Task: estimate the r²SCAN+rVV10 result for cubic BaHg3Sc2Os2O12 [Pn-3].
Answer: K0 186 GPa

Q: What does r²SCAN+U give for rhombohedral NaVO2 [R-3m]?
A: The K0 is 127 GPa.

Q: What does DFT-r2SCAN give for LaMn2Ge2 [I4/mmm]?
A: The K0 is 79 GPa.

Q: What does DFT-r2SCAN give for trigonal MgBeSiC2 [P3m1]?
A: The K0 is 167 GPa.

Task: estimate the DFT-r2SCAN result for MnFe [P4/nmm].
Answer: K0 89 GPa

Q: What does DFT-r2SCAN give for rhombohedral YMgScZrO6 [R3]?
A: The K0 is 152 GPa.

Task: estimate the DFT-r2SCAN result for orthorhombic TaOsIr [Imm2].
Answer: K0 320 GPa

Task: estimate the r²SCAN+rVV10 result for trigonal BeZnSnAs2Po [P3m1].
Answer: K0 58 GPa